Computed values

With GAM, we obtain for a (11-20)-oriented Pd3Co surface (R-3m, No. 166) (5.4 Å film) a density of states within about 0.2 eV of the Fermi level of 1.292 states/eV per atom, a spin polarisation near the Fermi level of -71.71 % and a largest spin moment on one atom of 2.214 μB. With MS1, we obtain for a (001)-oriented film of InTi3 (about 10 Å thick ({10-10} on the underlying hexagonal axes), with Tl for the outermost In) a density of states within about 0.2 eV of the Fermi level of 0.967 states/eV per atom.